DFT (PBEsol) run on Rh2Ni3 (#71), (100) plane strained biaxially by -1% (remark: doubtful: two programs disagree under PBEsol) finished: magnetic moment = 0.00 Bohr magnetons per atom
PET-MAD-S 1.6 (machine-learned potential) run on Cs2AgCl (#63) finished: cell volume per atom = 43.6 Å3/atom
HSE06 hybrid DFT run on LiAgAl2Te4 (#121) finished: calculated VBM–CBM gap = 1.99 eV
r2SCAN meta-GGA run on InSn (#123) finished: lowest zone-center optical phonon frequency (negative if imaginary) = -25.82 1/cm
mBJ run on Cd2Zn3Se5 (#160) finished: calculated VBM–CBM gap = 2.11 eV
r2SCAN meta-GGA run on Ca4Sn2Te7Se (#6) (remark: without LO-TO splitting) finished: highest-frequency Γ mode without LO–TO splitting = 198 1/cm
PET-OMAD-S+D3(BJ) (machine-learned potential) run on Ga2SSe2 (#9) finished: lowest zone-center optical phonon frequency (negative if imaginary) = 58.01 1/cm
r2SCAN meta-GGA run on ScCuIn (F-43m), on the lattice of ScZnIn finished: mean NN distance = 2.747 Å, ⟨d⟩ from the Cu site to its 8 NNs = 2.747 Å